Simulation summary

hexagonal Re3Sb2S3 [P-62m] by DFT (PBEsol) → calculated band gap 0.0 eV
dibismuth tritelluride, sheet by PET-OMat-S (machine-learned potential) → lowest optical phonon at the zone centre (negative if imaginary) 33.34 cm⁻¹
Be3NF3 [Pm-3m] by PET-MAD-S 1.6 (machine-learned potential) → formation energy -2.3 eV per atom
cubic Ge5SiN8 [F-43m] by DFT (PBE) → lattice constant a 8.225 Å, density 6.008 g/cm³, mean distance to the nearest neighbour 1.899 Å, shortest distance from Ge to its first shell of neighbours 1.897 Å, longest distance from Ge to its first shell of neighbours 2.030 Å
PrFe6In3Al [R-3c] by DFT (PBE) → lattice constant a 7.798 Å, lattice constant c 23.32 Å
trigonal Al4TeSe2S [P3m1], ε_biax = +1.5% in the (0001) plane by PBE+D2 → calculated smallest direct gap 1.359 eV
low quartz (silicon(IV) oxide), ε_biax = -1% in the (0001) plane by r2SCAN meta-GGA → calculated band gap 6.7 eV; vs lab value: unstrained SiO2 (quartz, P3121): band gap = 9.0 eV (approximate)
rhombohedral Ni2OSe [R-3m] by revPBE → volume 12 Å³ per atom
B2 AuZn, ε_biax = -2.4% in the (001) plane by SevenNet-0 (machine-learned potential) → energy relative to the unstrained cell -0.952 meV/atom, mean in-plane stress, positive in tension 0.311 GPa
tetragonal Cs6CoZnCl10 [I-42m], -2.4% [110] uniaxial strain, lateral dimensions fixed by PET-OMat-S (machine-learned potential) → energy relative to the unstrained cell 1.225 meV/atom, uniaxial stress, positive in tension -0.467 GPa
WN [P63mc] by DFT (PBEsol) → density of states within about 0.2 eV of the Fermi level 0.671 states/eV per atom, mean Fermi velocity 3.996 10⁵ m/s
orthorhombic MgPdF4 [Cmmm], (010)-plane biaxial strain: +2%, cell clamped out of plane by DFT (PBE) → density of states within about 0.2 eV of the Fermi level 0.905 states/eV per atom, energy relative to the unstrained cell 6.338 meV/atom, mean in-plane stress, positive in tension 4.304 GPa
MgTe [P63mc] by PET-MAD-S 1.6 (machine-learned potential) → lowest optical phonon at the zone centre (negative if imaginary) 32.34 cm⁻¹
monoclinic HfZrSiTa [Pm] by rVV10 (remark: doubtful: it includes the strain energy of another functional's geometry) → formation energy -0.2 eV per atom
monoclinic NaLiMn2O4 [P2], -3% [001] uniaxial strain, lateral dimensions fixed by DFT (PBEsol) (remark: doubtful: the k-points may have missed a band edge, or a crossing of bands) → electron effective mass 1.78 electron masses
spinel magnesium chromite by DFT (PBEsol) (remark: not the ground state) → bulk modulus 187 GPa; vs lab value: bulk modulus = 189 GPa (spinel)
rhombohedral manganese monoselenide [R-3m], in the MnS lattice by PBEsol+U → magnetic moment 0.0 μB per atom
AlPO4 [I-4] by SevenNet-l3i5 (machine-learned potential) → formation energy -2.7 eV per atom; vs lab value: AlPO4 (phase not stated): formation enthalpy = -1733.8 kJ/mol (single crystal, 298 K)
hexagonal LuPdIn [P-62m], ε_biax = +2% in the (0001) plane by r2SCAN meta-GGA → strain normal to the (0001) plane -2.537 %
orthorhombic Cd2Zn3Se4Te [Imm2], ε_biax = +3% in the (001) plane by DFT (PBE) → volume 28 Å³ per atom
hexagonal Ho2NiAs2 [P6_3/mmc] by DFT (PBE) → formation energy -1.2 eV per atom
Li4Ti2SiGeO10 [P-4m2], +3.6% biaxial strain in the (001) plane, other dimensions held by DFT (PBEsol) → hole mass (harmonic mean over directions) 1.570 m_e, energy relative to the unstrained cell 22.48 meV/atom, mean in-plane stress, positive in tension 9.450 GPa
HfTa2Nb2N5 [I4mm], -0.8% biaxial strain in the (001) plane by DFT (PBEsol) (remark: doubtful) → density of states within about 0.2 eV of the Fermi level 0.340 states/eV per atom, energy relative to the unstrained cell 3.725 meV/atom
CdI2-type hafnium(IV) sulfide by PBE+D3(BJ) → static dielectric constant 30; vs lab value: static permittivity = 23.1 (in the basal plane, infrared reflectivity)
orthorhombic thallium(I) metavanadate [Pbcm] by DFT (PBEsol) (remark: without LO-TO splitting) → highest zone-center phonon 958 cm⁻¹
tetragonal yttrium oxide iodide [P4/nmm] by r2SCAN meta-GGA → calculated band gap 3.9 eV
tetragonal MgPb [P4/mmm], ε_biax = +2.4% in the (001) plane by DFT-LDA (remark: doubtful; without LO-TO splitting) → highest zone-center phonon 173 cm⁻¹
WGeSi [I4mm] by PET-OMat-S (machine-learned potential) (remark: without LO-TO splitting) → highest zone-center phonon 350 cm⁻¹
K2NiC2O6 [Fdd2] by r2SCAN meta-GGA → magnetic moment 0.2 μB per atom
hexagonal TiSiC2 [P6_3mc] by HSE03 → calculated band gap 1.5 eV
orthorhombic MnPd2 [Pnma], ε_biax = +2% in the (001) plane by DFT (PBEsol) → longest distance from Mn to its first shell of neighbours 2.913 Å, strain normal to the (001) plane -1.401 %
zinc telluride, ε_biax = +3% in the (001) plane by HSE06@PBE → calculated band gap 1.9 eV; vs lab value: unstrained ZnTe (cubic, F-43m): band gap = 2.28 eV (300 K, direct)